{"formula": "Cr3HfTi2N6", "sg": "P3m1", "case": "Ni substituting for Cr (site 1 of 3), 1 in 12", "xc": "r2SCAN meta-GGA", "remark": "doubtful: two programs disagree under PBEsol", "spin polarization near the Fermi level [%]": -12.81, "total spin moment ms of the cell [μ_B]": 31.32}
{"formula": "Co₇Mn₃", "sg": "P4/mmm", "xc": "HSE06 hybrid DFT", "remark": "not the ground state; doubtful", "spin polarization near the Fermi level [%]": -45.76}
{"formula": "fcc copper", "case": "Cr substitutional, 1 out of 27", "xc": "HSEsol", "remark": "doubtful", "spin polarization near the Fermi level [%]": -11.06}
{"formula": "Pd₅Pt₃", "sg": "R3̄m", "case": "Ni incorporated on the Pd sublattice (site 3 of 3), 1 out of 20", "xc": "r2SCAN meta-GGA", "remark": "doubtful", "spin polarization near the Fermi level [%]": -22.93, "total spin moment ms of the cell [μ_B]": 12.86}
{"formula": "Co₄CaP₂", "sg": "P4₂/mnm", "case": "neutral P vacancy, simulation box of 28 atoms", "xc": "SOGGA", "remark": "doubtful: the result may owe much to the strain of another method's geometry", "spin polarization near the Fermi level [%]": -23.36, "total spin moment ms of the cell [μ_B]": 8.561, "largest local spin magnetic moment μ_spin [μ_B]": 1.025}
{"formula": "AlFe₂(110) surface", "sg": "I4₁/amd", "case": "3.8 Å thick film", "xc": "HISS", "remark": "doubtful", "spin polarization near the Fermi level [%]": 48.00}
{"formula": "TaMo₂TiS₈", "sg": "P6̄m2", "case": "Re incorporated on the Mo sublattice, 1 out of 6", "xc": "HSE06 hybrid DFT", "spin polarization near the Fermi level [%]": -25.08, "largest local spin magnetic moment μ_spin [μ_B]": 0.427}
{"formula": "Ni₂FeGeO₆", "sg": "R3", "case": "Al incorporated on the Ge sublattice, 1 out of 4", "xc": "r²SCAN+rVV10", "spin polarization near the Fermi level [%]": 96.05, "total spin moment ms of the cell [μ_B]": 31, "largest local spin magnetic moment μ_spin [μ_B]": 3.980}